First-principles data

| Formula | Space group | Case | Method | Remark | Result |
|---|---|---|---|---|---|
| W2MoS3Se3 | - | freestanding sheet | PBE0@PBE | - | calculated energy gap 2.89 eV |
| Ba2Sn2O5Te | I422 | under 2 GPa pressure | DFT (r2SCAN) | - | lattice parameter a 6.075 Å; cell length c 9.482 Å; crystallographic density D_x 6.830 g/cm³; average nearest-neighbor distance 2.370 Å; ⟨d⟩ from the Ba site to its 8 NNs 3.051 Å |
| MgGa3 | Pm-3m | - | DFT (PBEsol) | - | crystallographic density D_x 5.400 g/cm³; average nearest-neighbor distance 2.939 Å; lattice parameter a 4.156 Å; ⟨d⟩ from the Mg site to its 12 NNs 2.939 Å |
| Ti2SnO6 | C2 | (001) in-plane biaxial strain of +1% | DFT (r2SCAN) | - | atomic volume 18.1 Å³/atom |
| GeSb2SeTe3 | - | freestanding sheet | rev-vdW-DF2 | doubtful | E_vac − E_VBM 4.79 eV |
| indium oxide | C2/m | under uniaxial strain of +1% in the [001] direction | DFT (PBEsol) | - | total energy per atom referenced to zero strain 0.435 meV atom⁻¹; axial stress under uniaxial loading (tensile positive) 1.168 GPa |
| LuTaS4 | P-4m2 | - | SevenNet-0 (machine-learned potential) | - | atomic volume 20.0 Å³/atom |
| HgZn2S3 | P63mc | - | Stillinger-Weber (force field) | - | modulus of rigidity (Hill average) 27.04 GPa; Young's modulus (Voigt–Reuss–Hill average) 73.43 GPa; elastic modulus C11 128.0 GPa; elastic modulus C12 66.81 GPa; elastic modulus C13 64.36 GPa; elastic modulus C33 127.3 GPa |